DFT results

Formula, Symmetry, Method, Remark, Result
MgSc₂MoO₆, "P1, No. 1", r2SCAN+U, -, C44 85.8 GPa; C55 79.2 GPa; C66 75.9 GPa; C14 13.4 GPa; C15 -7.8 GPa; C16 -11.0 GPa
V₃Mo₃Si₂, "Pmm2, No. 25", r2SCAN, -, C11 451 GPa; C12 130 GPa; C13 135 GPa; C22 463 GPa; C23 129 GPa; C33 445 GPa
MoO(PO₄), "Cc, No. 9", r2SCAN+U, -, C46 -1.7 GPa
Ba3AgSi2O8, C2/m, r2SCAN, elastically unstable, C46 56.0 GPa